{"formula": "S at the Σ9 (114)[1-10] symmetric tilt grain boundary in fcc Cu", "case": "substituting for Cu 2.1 Å from the boundary plane, one solute atom per 1.08 nm²", "xc": "DFT-r2SCAN", "remark": "this method missed its lab check", "segregation energy relative to a substitutional site in bulk Cu (negative = favorable segregation) [eV]": -0.27}